lithium iron phosphide LiFeP [P4/nmm], spin-unpolarized by DFT-r2SCAN => enthalpy of formation -0.54 eV atom⁻¹
Ac₂Ge₂Te [R3̄m] by r²SCAN+rVV10 => magnetization M 0.00 Bohr magnetons per atom
Ca-Ga compound CaGa₆ [P4/mmm] by DFT-r2SCAN => ρ_calc 5.47 g/cc, energy relative to the most stable decomposition products 14 meV atom⁻¹, cohesive energy (E_coh) 3.02 eV atom⁻¹, DOS(E_F) 0.24 per eV per atom
scandium hafnium tantalum germanide ScHf₄TaGe₄ [P4/m] by DFT-r2SCAN => magnetization M 0.07 Bohr magnetons per atom
Pt-Be-Al compound PtBe₄Al [F4̄3m] by MS2 => magnetization M 0.00 Bohr magnetons per atom
lithium iron aluminum oxide Li₄Fe₃AlO₈ [P4̄m2] by DFT-HSE06 => maximum atomic magnetic moment μ_max 3.99 μB, magnetisation μ_0M 0.00 T, energetic preference for ferromagnetism over the lowest-lying alternative ordering -171 meV per magnetic atom
ScCo2Si2 [I4/mmm], double counting: fixed, bands: pbesol, kelvin: 600 by PBEsol+DMFT at 600 K with a fixed double counting, paramagnetic => E_g (DMFT, paramagnetic) 0.0 eV, DFT+DMFT mass enhancement factor 1.20, Sommerfeld constant per formula unit calculated within DMFT 7.8 mJ/(mol K²), local magnetic moment at long times in dynamical mean-field theory 0.12 μB, DMFT instantaneous local magnetic moment 1.351 μB
Mg₆SiO₈ [Fm3̄m] by r²SCAN+rVV10 => magnetization M 0.00 Bohr magnetons per atom
lanthanum gallium oxide La₃GaO₆ [Cmc2₁] by DFT-r2SCAN => volume per atom 15.8 Å^3/atom
hafnium sulfide Hf₃S₄ [Cmmm], (2 0 1) slab by DFT-r2SCAN => E_vac − E_F 3.54 eV
C3A [I4/mmm], ion: O, by: vacancy, directions: 1 by a learned potential (on structures that it relaxed and DFT didn't) => O vacancy migration barrier along the lowest-energy path (machine-learning potential) 0.32 eV
beryllium selenate [I4̄] by DFT-r2SCAN => computed energy band gap 5.19 eV